DFT results

At the PBEsol level, HfSnSi2O8 in I-4m2 (-1.5% uniaxial strain along [001], other dimensions held) shows a mean electron effective mass of 0.43 electron masses.